- MgO (space group Fm-3m, no. 225), Al substituting for Mg: HSE06 + a hydrogenic model with r2SCAN's band mass (remark: the host's gap may be too narrow; this method missed its lab check) transition level above valence band (+1/0) 6.49 eV, transition level below conduction band (+1/0) 0.05 eV
- gaseous RuH(N(SiH3)2)(chd)(CO)2, chd: 1,3-cyclohexadiene: ωB97X-D3(BJ) (remark: a species has a lower, rearranged form) dipole moment 3.13 D
- the reaction CO2* → CO* + O* on Ru(10-15) precovered with 8.9 O per nm², 1.35 nm² cell: rev-vdW-DF2 (remark: this method missed its lab check on clean surfaces' barriers; the barrier may be too high, as the path starts above the reactants' lowest state; the layer rearranges into a higher form than its reference, and a lower one may exist; the search may have missed a lower arrangement of the layer; it binds differently on the clean surface) energy of the transition state less that on the clean surface, both relative to the gas 1.30 eV
- otherwise H-saturated Si(001)(2×1) containing rebonded SB steps, reaction SiH2I2(g) → SiH2I* + I* (dissociative adsorption) at two neighbouring rebonded atoms at a step's foot (bare Si and bare Si), 4.73 nm² supercell: transition-state theory on r2SCAN+rVV10 (remark: this method missed its lab check on barriers) log10 of the rate of crossing the barrier in s⁻¹ (from the gas at 1 Torr, per free site, 400 °C) 3.7, log10 of the rate of crossing the barrier in s⁻¹ (from the gas at 1 Torr, per free site, 600 °C) 3.0, log10 of the rate of crossing the barrier in s⁻¹ (from the gas at 1 Torr, per free site, 800 °C) 2.7, log10 of the rate of crossing the barrier in s⁻¹ (from the gas at 1 Torr, per free site, 1000 °C) 2.5, log10 of the rate constant of crossing the barrier in s⁻¹ (from the adsorbed state, 400 °C) 11.6, log10 of the rate constant of crossing the barrier in s⁻¹ (from the adsorbed state, 600 °C) 11.8
- an O vacancy in a stack of amorphous Al2O3 between TaN(001) electrodes, 2.1 Å from the electrode's outer plane at interface 2, at a site bonded to 3 Al + 1 Ta, 8.0×10¹³ per cm²: DFT-HSE06 (remark: one site in one model; the defect moves or rebonds away from this site; not checked against measurements) formation energy at the electrode's Fermi level (against O2 molecules) 4.26 eV, energy to move this site's O to the nearer interface (negative if favourable) -1.05 eV
- the 180° domain wall on (010) in polar orthorhombic (Pca21) ZrO2, with the tetragonal pattern kept and the polar layers in register, at -2% biaxial strain across the polar axis: HSE06 on r2SCAN+rVV10 geometries (remark: not checked against measurements) calculated band gap (of a single domain, on the supercell's k-mesh) 5.51 eV, calculated band gap (with the walls, on the supercell's k-mesh) 5.46 eV, valence band edge relative to a single domain's 0.08 eV, conduction band edge relative to a single domain's 0.04 eV
- 4H-SiC, Pb substituting for Si, 4H phase, neutral defects on hexagonal Si sites, average over crystal directions: HSE06 (partly with r2SCAN force constants) + T-matrix and Boltzmann transport (remark: the same calculation in r2SCAN missed its lab check; from a small supercell, whose images affect the defect strongly) threshold defect concentration (lowering the lattice thermal conductivity at 300 K by 10%) 9.6e+17 cm⁻³, threshold defect concentration (lowering the lattice thermal conductivity at 300 K by 50%) 2.8e+19 cm⁻³
- noncentrosymmetric orthorhombic Pca2₁ polymorph of HfO<sub>2</sub>, (101) film, biaxial in-plane strain of +3%: r2SCAN+rVV10 density 10.195 g/cm³, effective polar phonon frequency 272 cm-1
- reaction Pt(acac)* → Pt(CH3C(O)CHC(CH2)O)* + H* on Pt(111), acac: acetylacetonate: rev-vdW-DF2 C-H distance in the transition state (breaking bond) 1.45 Å, magnitude of the transition state's imaginary frequency (rigid slab) 859 cm-1, net Bader charge on the adsorbate in the transition state 0.23 e, zero-point correction to the forward barrier -0.18 eV
- AlBrI adsorbed on the (110) facet of Al<sub>3</sub>Ta with Al as the terminating layer: rev-vdW-DF2 shortest bond from adsorbate Al to surface Ta 2.61 Å, shortest bond from adsorbate Al to surface Al 2.92 Å, shortest bond from adsorbate Br to surface Al 2.79 Å, shortest bond from adsorbate I to surface Al 3.04 Å, Al-Br bond length within the adsorbate 2.40 Å, Al-I bond length within the adsorbate 2.61 Å
- NH<sub>2</sub>/NH-terminated β-Si<sub>3</sub>N<sub>4</sub>(0001) with 6.0 NH<sub>2</sub> nm⁻² and 6.0 NH nm⁻², Si atom (in SiH2; bonded to 2 H, and to 2 N of the surface) of the adsorbed product of the step N-H* + N-SiH3* → (N)2SiH2* + H2 (earlier: SiH3(NiPr2) binds at N-H and loses NiPr2 as HNiPr2), adsorbed at a surface density of 0.67 × 10¹⁴ per cm²: PBEsol ΔSCF on r2SCAN+rVV10 geometries (remark: its lab check passed, but had no case like this; the product may have lower forms) core-level Si 2p3/2 binding energy (from the vacuum level of the adsorbate-free surface, calibrated to one measured line) 104.60 eV, core-level Si 2p3/2 binding-energy shift (relative to the substrate's own line) 0.05 eV
- MgCp2 adsorbed on bare CoSi2(111), ending in a Si-Co-Si trilayer, 0.91 intact molecules per nm²: rev-vdW-DF2 (remark: partly dissociated, with a bond stretched by over 18%) shortest bond from adsorbate Mg to surface Co 2.52 Å
- Ag4 on S-deficient monolayer MoS<sub>2</sub> (freestanding, one S vacancy per 16 top S sites), no reaction with the surface: HSE06+D3(BJ)//r2SCAN+rVV10 (remark: the same calculation in r2SCAN+rVV10 missed its lab check; the flat form isn't level) energy of the heaped or upright form less the flat-lying form -0.52 eV
- dissociative electron attachment to gas-phase TiF<sub>2</sub>(OH) producing TiF<sub>2</sub>⁻ and OH: B2GP-PLYP-D3(BJ)//ωB97X-D3(BJ) (remark: not checked against measurements) thermochemical threshold energy at 0 K 4.19 eV
- a-SiO<sub>2</sub> after densification, one HF molecule, energetically preferred site in one glass model, centered 2.58 Å from the nearest atom of the unperturbed network, closest approach H–O at 1.66 Å: rev-vdW-DF2 on r2SCAN+rVV10 geometries (remark: not checked against measurements; the glass is a bond-switching model) solution energy (from the free gas, negative if bound) -0.41 eV
- S at the Σ9 (221)[1-10] symmetric tilt boundary in body-centred cubic Mo, solute coverage 1.12 atoms/nm²: DFT-r2SCAN (remark: this method missed its lab check) segregation energy from its most stable site in bulk Mo (negative if bound) (most stable site) -2.70 eV
- gaseous PhSH, name: benzenethiol: binary-encounter-Bethe (BEB) theory on Hartree-Fock orbitals with an ωB97M-V threshold (remark: not checked against measurements) electron-impact ionization rate coefficient (Maxwellian electrons, kT = 2 eV) 6.9e-16 m³/s, electron-impact ionization rate coefficient (Maxwellian electrons, kT = 3 eV) 4.5e-15 m³/s, electron-impact ionization rate coefficient (Maxwellian electrons, kT = 5 eV) 2.5e-14 m³/s, electron-impact ionization rate coefficient (Maxwellian electrons, kT = 10 eV) 1.2e-13 m³/s
- amorphous multicomponent oxide with In, Ga and Zn cations in a mole ratio of 1:3:6, O atom (bonded to 1 In and 3 Zn; 3.45 Å from the defect) at interstitial H (charge -1; as H on metal; nearest metals Ga at 1.7 Å, Zn at 1.8 Å, Ga at 2.2 Å, Ga at 2.6 Å and In at 3.5 Å): DFT-r2SCAN (remark: not checked against measurements; a learned potential made the glass; usually not the lowest form at this charge; without the cell's charged background, about 0.2 eV higher per unit of positive charge; with the core hole its sign may differ) initial-state O 1s binding-energy shift (relative to its element's mean in the defect-free film) -0.04 eV, initial-state O 1s binding-energy shift (relative to the same atom without the defect) -0.07 eV
- cleavage of the Sc–O bond by aqueous OH⁻ in the ScF<sub>2</sub>(H<sub>2</sub>O)-OSc(OH)<sub>2</sub>(H<sub>2</sub>O) cluster model of Sc<sub>2</sub>O<sub>3</sub>, hydrolysis reaction, 3 additional explicit waters, etchant concentration 1 mol/L: r2SCAN-D4/SMD//B3LYP-D4 (remark: this method missed its lab check; includes the metal's uptake of water; the metal may hold too few waters; forms with a further bridge, which can be much lower, were left out) Gibbs energy of the reactant complex relative to the separated reactants (25 °C) -106.3 kJ/mol, Gibbs energy of the transition state relative to the separated reactants (Sc-O breaks, 25 °C) -60.5 kJ/mol, Gibbs energy of the product complex relative to the separated reactants (25 °C) -69.6 kJ/mol
- polar orthorhombic (Pca21) Hf<sub>0.5</sub>Zr<sub>0.5</sub>O<sub>2</sub> with Ga on 3.12% of the cation sites and Ta on 3.12% of the cation sites, zero stress, single Hf<sub>15</sub>Zr<sub>15</sub>GaTaO<sub>64</sub> SQS, lowest-energy unconstrained switching path found, 32 f.u. reversed: r2SCAN+rVV10 volume per cation site (at the transition state) 33.36 Å³, calculated band gap (at the transition state) 4.47 eV
- DEA reaction of an isolated Cr(PF<sub>3</sub>) molecule yielding Cr⁻ and neutral PF<sub>3</sub>: ωB97M-V//ωB97X-D3(BJ) (remark: not checked against measurements) thermochemical threshold energy at 0 K -0.58 eV
- amorphous Al<sub>2</sub>O<sub>3</sub> surface at a coverage of 7.2 OH per nm², surface O atom (bonded to H and 2 Al; accepting an H bond from O, donating an H bond to F; 2.4 Å below the adsorbate-free surface's top heavy atom) beside reacted MoF6 (split into F5MoO (with O from the slab, with no bond to the surface) and F (on Al)), adsorbed at a surface density of 0.90 × 10¹⁴ per cm²: r2SCAN on r2SCAN+rVV10 geometries (remark: one small patch, and a learned potential made the glass; the surface is metastable, as it has a lower form; includes a rearrangement of the slab; other products may be lower) Bader charge of O (ground state) -1.56 e, Bader charge of O (with the core hole, counting its charge) -0.93 e
- polar orthorhombic (Pca21) HfO2 with Nb on 12.5% of the cation sites and N on 6.25% of the anion sites, stress-free, one quasi-random Hf28Nb4O60N4 cell: r2SCAN+rVV10 mean Bader charge of Nb 2.76 e, mean Bader charge of Hf 2.72 e, mean Bader charge of O -1.35 e, mean Bader charge of N -1.56 e
- NH2 adsorbed on hydroxylated wurtzite ZnO(0001), with 5.6 bridging OH per nm², coverage 0.92 per nm², intact: rev-vdW-DF2//r2SCAN+rVV10 (remark: not checked against measurements; the gap nearly closes, so it's sensitive to the cell and method; the slab has an unscreened polarization field) adsorption energy (negative if bound) -1.10 eV
- Zn<sub>2</sub>SnO<sub>4</sub> (space group P4<sub>1</sub>22, no. 91), Pb substituting for Sn: DFT-r2SCAN distance from the Pb atom to its nearest neighbour, O (charge 0) 2.11 Å, displacement of the Pb atom from the lattice site (charge 0) 0.05 Å
- ionizing collision of an electron with a free SiH<sub>3</sub>I molecule producing SiH<sub>3</sub> + I⁺ + 2e: r2SCAN-D4//ωB97X-D3(BJ) (remark: not checked against measurements) thermochemical threshold energy at 0 K 13.42 eV
- anatase TiO<sub>2</sub> supercell of 8 formula units with 1 Zn and 2 Ta substituting for Ti, lowest-energy configuration found, zero stress, space group Cm, ideal anatase axes with a ≤ b: DFT (LDA) (remark: the same calculation in r2SCAN+rVV10 missed its lab check) soft-mode frequency along a 98 cm-1, soft-mode frequency along b 137 cm-1, soft-mode frequency along c 286 cm-1, soft-mode share of the ionic permittivity along a 0.28, soft-mode share of the ionic permittivity along b 0.19, soft-mode share of the ionic permittivity along c 0.15
- low-density amorphous InGaZnO<sub>4</sub> (4.75 g/cm³), In atom (bonded to 6 O; 3.78 Å from the defect) at an O vacancy holding one H (charge +1; as H on metal; the missing O was bonded to 3 In; nearest metals In at 2.0 Å, In at 2.2 Å, In at 2.3 Å, Ga at 3.2 Å and Zn at 3.6 Å): HSE06 on r2SCAN geometries (remark: such values missed their lab check, which had only other elements; a learned potential made the glass) quadrupole coupling C_Q of ¹¹⁵In -255 MHz
- gas-phase dissociative ionization e⁻ + B(NMe2)2 → B(NMe2) + NMe2⁺ + 2 e⁻: ωB97M-V//ωB97X-D3(BJ) (remark: not checked against measurements; a ground state's spin is unsure; the ion is taken intact, though it has a lower isomer) thermochemical threshold energy at 0 K 11.97 eV
- 2H-AlN, vanadium substituting for Al, charge +2, defect conc. 1E20 cm-3, w/o free-carrier scattering: r2SCAN + T-matrix and Boltzmann transport (remark: this method missed its lab check on dopants that give free carriers) mean phonon-defect scattering rate from the mass change alone (2 THz) 0.097 ns⁻¹, mean phonon-defect scattering rate from the mass change alone (3 THz) 0.57 ns⁻¹, mean phonon-defect scattering rate from the mass change alone (4 THz) 2.3 ns⁻¹, mean phonon-defect scattering rate from the mass change alone (6 THz) 31 ns⁻¹, mean phonon-defect scattering rate from the mass change alone (8 THz) 47 ns⁻¹, mean phonon-defect scattering rate from the mass change alone (12 THz) 36 ns⁻¹
- GaF<sub>3</sub>(01-12) slab with one more GaF<sub>3</sub> unit, reaction Ga* + F* + Hacac(g) → Ga(acac)* + HF(g) at the added Ga atom (originally bonded to 6 F), 2.01 nm² supercell: r2SCAN+rVV10 (remark: not checked against measurements) reaction energy of the ligand's uptake -0.90 eV
- aqueous [Ru(NH3)4(H2O)2]³⁺, octahedral, doublet: ωB97M-V/SMD//B3LYP-D4 with 12 explicit outer waters total intrinsic atomic orbital charge on the outer waters 0.57 e